Calculated properties

LuY3N4 (Cmmm, no. 65) by r²SCAN => shear modulus 134 GPa, Young's modulus E 320 GPa
Ag2InGaO4 (C2/m) by r²SCAN => shear modulus 39 GPa, Young's modulus E 106 GPa
Cu5As (Cmmm) by r²SCAN+rVV10 => shear modulus 48 GPa, Young's modulus E 131 GPa
Hf3SiN (Cmcm, no. 63) by r²SCAN => shear modulus 111 GPa, Young's modulus E 277 GPa
CsK(ClO4)2 (R-3m, no. 166) by r²SCAN => shear modulus 6 GPa, Young's modulus E 17 GPa
spinel ZnFeCrO4 (Imma, no. 74) by r²SCAN+U => shear modulus 77 GPa, Young's modulus E 203 GPa
Ta5GeSi2 (I4/mcm, no. 140) by r²SCAN => shear modulus 138 GPa, Young's modulus E 344 GPa
TiVPbC (P-3m1, no. 164) by GGA-PBEsol => shear modulus 78 GPa, Young's modulus E 196 GPa
Na3VO4 (Pmn21) by r²SCAN+rVV10 => shear modulus 16 GPa, Young's modulus E 45 GPa
Ta5W4 (I4/mmm, no. 139) by r²SCAN+rVV10 => shear modulus 76 GPa, Young's modulus E 208 GPa
MnVSbO6 (Pbcn, no. 60) by r²SCAN+U => shear modulus 72 GPa, Young's modulus E 187 GPa
InGa7Bi8 (F-43m, no. 216) by r²SCAN+rVV10 => shear modulus 22 GPa, Young's modulus E 57 GPa
LiPtIn4 (I4/mcm, no. 140) by r²SCAN => shear modulus 18 GPa, Young's modulus E 50 GPa
La2YO3 (P-3m1, no. 164) by r²SCAN => shear modulus 72 GPa, Young's modulus E 182 GPa
AuGeTe (P213) by r²SCAN => shear modulus 28 GPa, Young's modulus E 76 GPa
Fe3P (I-4) by r²SCAN => shear modulus 74 GPa, Young's modulus E 194 GPa
Pd2Te (Pnma, no. 62) by r²SCAN => shear modulus 17 GPa, Young's modulus E 49 GPa
Ba5Al9 (R-3m) by r²SCAN => shear modulus 30 GPa, Young's modulus E 72 GPa
defect chalcopyrite ZnGa2Te4 (I-4) by r²SCAN+rVV10 => shear modulus 23 GPa, Young's modulus E 58 GPa
WRu2 (I4_1/amd, no. 141) by r²SCAN+rVV10 => shear modulus 138 GPa, Young's modulus E 365 GPa
Sc2RhGa (P4/mmm, no. 123) by r²SCAN => shear modulus 43 GPa, Young's modulus E 113 GPa
CuCrSnS4 (Imma) by r²SCAN => shear modulus 46 GPa, Young's modulus E 116 GPa
orthorhombic Cu2ZnSiS4 by r²SCAN+rVV10 => shear modulus 38 GPa, Young's modulus E 100 GPa
Mg2TeSe (P-4m2, no. 115) by r²SCAN => shear modulus 15 GPa, Young's modulus E 41 GPa